[DFT (PBEsol)] Sn7Ge4Si (P3m1), neutral Si-on-Ge antisite (site 1 of 4), 36-atom cell, from the pure elements: defect formation enthalpy ΔHf = 0.26 eV
[DFT (PBEsol)] LaRh2Zn5 (Immm), (010) surface, 7.5 Å film: workfunction = 4.06 eV
[HSE06 hybrid DFT] SrRh2O6 (P-31m, No. 162), substitutional Ru on the Rh site, 1 in every 6 substituted (remark: doubtful): total spin moment ms of the cell = 1 μ_B, largest single-site spin moment (m_max) = 1.822 μ_B
[DFT (PBEsol)] Ba2PN3 (Cmcm): hole effective mass (harmonic mean over directions) = 1.049 m₀